DFT results

LaOs4B4 (P42/n) was studied in DFT (r2SCAN), where its resistivity times mean free path along worst axis equals 23.9 ×10⁻¹⁶ Ω m².

Within r²SCAN+rVV10, monoclinic Rb2ErInBr6 (rubidium erbium indium bromide) (P21/c) (remark: 4f levels left out) is found to have a calculated least direct gap of 3.38 eV.

Within DFT (r2SCAN), Ti6Fe5Ge (Immm) is found to have a field gradient Vzz (Ge) of 1.06 ×10²¹ V/m², a field gradient's asymmetry (Ge) of 0.33, a quadrupole coupling size (Ge) of 5.00 MHz and a highest NQR line (Ge) of 0.826 MHz.

monoclinic Ba2B6O9(OH)4 (P21) was studied in r²SCAN shifted to the HSE06 gap, where its refractive index at 589 nm (at 14° from c) equals 1.63, its refractive index at 589 nm (at 24° from a) equals 1.65 and its refractive index at 589 nm (along b) equals 1.66.

Within DFT (r2SCAN), tetragonal Ag15AuIn4 intermetallic (P4/mmm) is found to have a mean Bader charge (Ag) of -0.09 e, a mean Bader charge (Au) of -0.38 e and a mean Bader charge (In) of 0.44 e.

InSb2S4F (C2/m) was studied in r²SCAN+rVV10, where its elastic constant (C11) equals 50.8 GPa, its elastic constant (C12) equals 29.7 GPa, its elastic constant (C13) equals 20.3 GPa, its elastic constant (C22) equals 112 GPa, its elastic constant (C23) equals 18.7 GPa and its elastic constant (C33) equals 30.2 GPa.

Within DFT (r2SCAN), rhombohedral YPd4ZnAl2 intermetallic (R-3m) is found to have a states at the Fermi level per eV per atom of its element (Y 4d) of 0.90, a states at the Fermi level per eV per atom of its element (Pd 4d) of 0.16, a states at the Fermi level per eV per atom of its element (Zn 3d) of 0.010 and a states at the Fermi level per eV per atom of its element (Al 3p) of 0.45.

Within DFT (r2SCAN), orthorhombic TaNb2Sb (tantalum niobium antimonide) (Ama2) is found to have a nearest neighbours (Nb–Nb) of 2.63 Å, a nearest neighbours (Ta–Nb) of 2.64 Å and a nearest neighbours (Nb–Sb) of 2.94 Å.

tetragonal Sc2BiO (scandium bismuth oxide) (P4/nmm) was studied in DFT (r2SCAN) (remark: metallic, and in good metals electrons carry most of the heat), where its electronic thermal conductivity by Wiedemann Franz at 300 K equals 17 W/(m K), its bulk over shear modulus equals 2.49, its longitudinal sound speed equals 4.56 km/s, its transverse sound speed equals 2.33 km/s, its mean sound speed equals 2.61 km/s, its Debye temperature equals 293 K and its minimum lattice thermal conductivity equals 0.73 W/(m K).

Rb2Ag2F5 (P4/mmm) was studied in DFT (r2SCAN), where its formation energy equals -2.03 eV per atom.

rhombohedral Ca4NiO6 (calcium nickel oxide) (R-3c) was studied in r²SCAN + spin-orbit coupling, where its valence spin splitting equals 0.00 meV, its valence spin splitting coefficient α equals 0.00 eV Å, its conduction spin splitting equals 0.00 meV and its conduction spin splitting coefficient α equals 0.00 eV Å.

Within r²SCAN+rVV10, monoclinic Tl(NH3)2Br (C2/c) is found to have a formation energy of -0.47 eV per atom.